{"formula": "alunite (KAl3(SO4)2(OH)6)", "xc": "vdW-DF3-opt2", "polycrystalline shear modulus G [GPa]": 54.4, "tensile modulus (isotropic) [GPa]": 129, "orientation-averaged Poisson's ratio": 0.183, "elastic stiffness constant C11 [GPa]": 190, "elastic stiffness constant C12 [GPa]": 49.6, "elastic stiffness constant C13 [GPa]": 29.1}
{"formula": "antigorite (Mg48Si34O85(OH)62)", "xc": "HSE", "computed minimum direct band gap [eV]": 6.29}